First-principles data

## amorphous SiO2 with 4.1 F/nm², etch step (*O)SiF3 + H(g) → *OH + SiF3(g) (H• breaking the last Si-O back bond, from the O side; once the site has reacted with 2 HF), site with one Si atom initially bonded to three F (1.56, 1.57, 1.57 Å) and one O (1.60 Å), 1.45 nm² surface cell
RPBE//r2SCAN+rVV10 results
remark: not checked against measurements; one patch of a glass that a learned potential made; one site of one small amorphous model; the surface is metastable, as it has a lower form
reactant adsorption energy before reaction (negative means binding): 0.07 eV
reaction energy ΔE = E(separated products) − E(separated reactants): -0.01 eV